First-principles data

orthorhombic uranium copper germanide U3Cu4Ge4 (space group No. 71) | GGA-PBEsol | PBEsol gap of the bands other than f, at the valence in the Hubbard-I limit: 0.0 eV
trigonal Ag2Sr2C12Se3 (space group No. 143) | r2SCAN+rVV10 | density: 4.47 g/cm³ | cohesive energy: 6.30 eV/atom | states at Fermi level: 0.026 per eV per atom
hexagonal LuO3H3 (space group No. 173) | r2SCAN+rVV10 | density: 5.73 g/cm³ | energy above competing phases: 30 meV/atom | cohesive energy: 4.96 eV/atom
tetragonal GdMg8Ru intermetallic (space group No. 123) | GGA-PBE | density: 3.35 g/cm³ | energy above competing phases: 33 meV/atom | cohesive energy: 2.28 eV/atom | states at Fermi level: 0.47 per eV per atom